DFT results

We ran DFT-PBEsol on BiCrO3 [R32] (-2% uniaxial strain along [0001]) and found that its average transverse strain is 0.638 %.

We ran DFT (LDA) on cubic HfSrO3 [Pm-3m] and found that its m_e* is 0.47 m₀.

We ran AM05 on In2ScYN4 [Imma] (ordered, space group Imma, 62% unlike pairs) (remark: doubtful: the gap is so narrow that the bands may be inverted) and found that its directionally averaged hole effective mass (harmonic mean) is 0.594 m₀.

We ran DFT-PBE on Ga2Zr3 [P4/mbm] and found that its mean density of states in a window of roughly ±0.2 eV centred on E_F is 1.043 states/eV per atom.

Experiment gives unstrained NbNaO3 (Pbcm) a band gap of 3.4 eV (approximate typical value). When T1-phase NbNaO3 ((001) plane strained biaxially by -4.5%) is calculated with HSE06@PBE, the calculated E_gap is 3.7 eV.

When CrBa2OF6 [Cc] is calculated with PBE+U, the highest spin magnetic moment among all atomic sites is 2.320 μB.

Experiment gives HfO2 (P21/c) a band gap of 6.0 eV (monoclinic, approximate). When monoclinic HfO2 is calculated with revPBE, the calculated E_gap is 4.1 eV.

When BiSb3Zr4O14 [R-3m] is calculated with PW91, the calculated E_gap is 2.1 eV.

We ran PBE+D3(BJ) on Pt2Te2SeS [P3m1] and found that its volume per atom is 21 Å^3/atom.

When a two-dimensional structure of GaInS2 (+1.5% in-plane uniaxial strain perpendicular to the shortest lattice vector) is calculated with PBE0@PBE (remark: doubtful), the ionisation energy is 7.0 eV.

We ran PET-MAD-S 1.6 (machine-learned potential) on Ga6AsSb5 [Cm] (remark: without LO-TO splitting) and found that its maximum zone-center phonon frequency (no LO-TO splitting) is 238 1/cm.

We ran PET-OMat-S (machine-learned potential) on NaLiHg2Te2 [P-3m1] and found that its volume per atom is 28 Å^3/atom.

When HfPbSi3O9 [P-6c2] is calculated with MACE-MPA-0 (machine-learned potential), the softest optical mode frequency at q = 0 (negative if unstable) is 11.97 1/cm.

In experiments on unstrained BaF2 (fluorite, Fm-3m), the static permittivity is 7.33 (single crystal, at 1 MHz). We ran DFT-PBEsol on BaF2 [Fm-3m] (keeping the SrF2 lattice) and found that its static relative permittivity is 6.

We ran DFT-PBEsol on NiMn [Amm2] ([010] axis strained uniaxially by +3%) (remark: doubtful: the average over energy may be far from the value at the Fermi level itself, and can even change the other way) and found that its mean density of states in a window of roughly ±0.4 eV centred on E_F is 1.243 states/eV per atom.

We ran PBE+D3(BJ) on Al8Se5S3 [Pm] and found that its mean Al-site bond distance (CN = 4) is 2.441 Å.